Computed values

According to HSE, Ba2Ir2CoRhB4 (space group No. 21) has an enthalpy of formation of -0.49 eV per atom.

According to AM05, CsKAuBi (space group No. 40) has an enthalpy of formation of -0.37 eV per atom.

According to GGA-PBEsol, RbAg3Mg4Sb4 (space group I4mm) has an enthalpy of formation of -0.15 eV per atom.

According to MACE-MPA-0+D3(BJ) (machine-learned potential), Cs3BO3 (space group P63/m) has an enthalpy of formation of -2.07 eV per atom.

According to r2SCAN-L, TiSnPtS6 (space group No. 156) (remark: doubtful: it includes the strain energy of another functional's geometry) has an enthalpy of formation of -0.79 eV per atom.

According to optB86b-vdW, Ir2AgZn3 (space group No. 65) (remark: doubtful: it includes the strain energy of another functional's geometry) has an enthalpy of formation of -0.14 eV per atom.

At the GGA-PBEsol level, Ti4Si3C (space group No. 221) shows an enthalpy of formation of -0.30 eV per atom.

According to LDA, Ti3Zn2Al (space group Cmmm) (remark: doubtful: it includes the strain energy of another functional's geometry) has an enthalpy of formation of -0.28 eV per atom.

At the GGA-PBEsol level, Ag2Zn4AlSi (space group No. 187) shows an enthalpy of formation of 0.17 eV per atom.

At the GGA-PBEsol level, Cd2MgZn3Se6 (space group P1) shows an enthalpy of formation of -0.72 eV per atom.

At the rVV10 level, C2CuN2S2 (space group P21/c) shows an enthalpy of formation of 0.17 eV per atom.

According to SCAN+rVV10, HfZrPt2Se4Te4 (space group No. 8) has an enthalpy of formation of -0.84 eV per atom.

According to MS2, W3Ru5 (space group P-6m2) (remark: doubtful: it includes the strain energy of another functional's geometry) has an enthalpy of formation of 0.08 eV per atom.

According to SCAN+rVV10, Cd2La2CuAgP4 (space group No. 8) (remark: doubtful: it includes the strain energy of another functional's geometry) has an enthalpy of formation of -0.81 eV per atom.

According to r2SCAN+D3(BJ)-ATM+SOC, Ag2ZnGa2 (space group No. 164) has an enthalpy of formation of 0.06 eV per atom.

According to r²SCAN, SrAl2TeSe3 (space group No. 39) has an enthalpy of formation of -1.35 eV per atom.

According to r²SCAN, Sr2Cd3O5 (space group No. 71) has an enthalpy of formation of -1.83 eV per atom.

At the r²SCAN level, Al5Si (space group No. 189) shows an enthalpy of formation of 0.13 eV per atom.

At the r²SCAN level, AlYO3 (space group No. 148) shows an enthalpy of formation of -3.51 eV per atom. Experimentally, AlYO3 (perovskite, Pnma) has a formation enthalpy of -1813.4 kJ/mol, or -3.7589 eV/atom (298 K).

According to r2SCAN+SOC, InAlAsSb (space group No. 156) (remark: doubtful: it includes the strain energy of another functional's geometry) has an enthalpy of formation of -0.35 eV per atom.

According to GGA-PBEsol, Ag2ZnSiS2Se2 (space group No. 5) has an enthalpy of formation of -0.40 eV per atom.

At the r²SCAN level, YTlTeS (space group No. 12) (remark: doubtful: it includes the strain energy of another functional's geometry) shows an enthalpy of formation of -1.49 eV per atom.

According to HSE, InHgBi2Sb2 (space group No. 6) has an enthalpy of formation of 0.06 eV per atom.

At the MACE-MPA-0 (machine-learned potential) level, Sc3Zr (space group No. 221) shows an enthalpy of formation of 0.04 eV per atom.

At the LDA level, RbNaO6 (space group No. 12) (remark: doubtful: it includes the strain energy of another functional's geometry) shows an enthalpy of formation of -0.85 eV per atom.

According to MACE-MPA-0 (machine-learned potential), Hf4SnC2As (space group No. 187) has an enthalpy of formation of -0.91 eV per atom.

At the r²SCAN level, Sc2BrCl5 (space group No. 1) (remark: doubtful: it includes the strain energy of another functional's geometry) shows an enthalpy of formation of -2.37 eV per atom.

According to r²SCAN, VCoAs (space group No. 129) has an enthalpy of formation of -0.21 eV per atom.

According to r²SCAN, SrSc2TiO6 (space group No. 164) has an enthalpy of formation of -3.33 eV per atom.

According to r2SCAN+D3(BJ), Ag2HfWO6 (space group No. 148) has an enthalpy of formation of -2.10 eV per atom.

According to PET-OMat-S (machine-learned potential), Ag2HgPbTe4 (space group No. 121) has an enthalpy of formation of -0.11 eV per atom.

According to GGA-PBEsol, La2Al2Te (space group No. 166) has an enthalpy of formation of -0.94 eV per atom.